Compound & System & Functional & Remark & Result \\
\hline
β-Si$_{3}$N$_{4}$(0001) surface with 6.0 NH$_{2}$ and 6.0 NH groups per nm² & N atom (in BClH2N; bonded to 2 H and B; donating an H bond to N) of the adsorbed product of the step N-BCl2* + NH3 → N-BCl(NH2)* + HCl (earlier: BCl3 binds at N-H and loses Cl as HCl), coverage 0.67 × 10¹⁴ cm⁻² & r2SCAN+rVV10 & the product may have lower forms & smallest bonded N–H distance 1.00 angstrom; length of the longest nitrogen–hydrogen bond 1.02 angstrom; bond length d(N-B) 1.40 angstrom; H···N hydrogen-bond length (as donor) 2.10 angstrom; Δz above the uppermost heavy atom of the adsorbate-free surface 1.9 angstrom \\
silanol-terminated SiO$_{2}$ (α-cristobalite, (101) face) with 4.9 single ≡Si–OH sites per nm² & N atom (in a molecule with no bond to the surface; bonded to 2 H and N; accepting an H bond from O; one of 2 alike) of intact adsorbed N2H4, coverage 0.61 × 10¹⁴ cm⁻² & r2SCAN+rVV10 & - & smallest bonded N–H distance 1.01 angstrom; length of the longest nitrogen–hydrogen bond 1.02 angstrom; d_N-N 1.44 angstrom; H-to-acceptor distance in the hydrogen bond received from oxygen 1.73 angstrom; Δz above the uppermost heavy atom of the adsorbate-free surface 1.6 angstrom \\